Simulation summary

Compound  Symmetry  Method  Theoretical energy band gap of an isolated layer [eV]  Theoretical lowest single-layer direct bandgap [eV]  Theoretical monolayer bandgap with SOC [eV]
IrInF₆  C2/m  r2SCAN+rVV10  2.20  2.31  2.00